1. gas-phase ion-pair formation e⁻ + Si(NMe2)(OMe) → Si(NMe2)⁺ + OCH3⁻ + e⁻: B2GP-PLYP-D3(BJ)//ωB97X-D3(BJ) (remark: not checked against measurements) thermochemical onset at 0 K 9.41 eV
2. ionizing electron–NbCl$_5$(CO) collision producing NbCl$_5$ + CO⁺ + 2e in the gas phase: ωB97M-V//ωB97X-D3(BJ) (remark: not checked against measurements) thermochemical onset at 0 K 14.52 eV
3. gas-phase ion-pair dissociation e⁻ + TiCl$_3$(NH$_2$) → TiCl$_2$(NH$_2$)⁺ + Cl⁻ + e⁻: ωB97M-V//ωB97X-D3(BJ) (remark: not checked against measurements) thermochemical onset at 0 K 8.47 eV
4. gas-phase dissociative attachment (e + BH$_3$(OH$_2$) → H + BH$_2$(OH$_2$)⁻, anion made up of weakly associated fragments): r2SCAN-D4//ωB97X-D3(BJ) (remark: not checked against measurements) thermochemical onset at 0 K 0.77 eV